Task: estimate the rev-vdW-DF2//r²SCAN+rVV10 result for the reaction MgCp2 → Mg(C5H5)* + C5H5* (dissociative adsorption) on bare Si(100), with buckled dimers (p(2×2)) (1.18 nm² surface cell) (remark: not checked against measurements).
Answer: E$_{ads}$ before reaction (negative = bound) -1.01 eV, product energy referenced to the separated reactants -1.47 eV and energy change from the separated reactants to the product, at the best site located -2.01 eV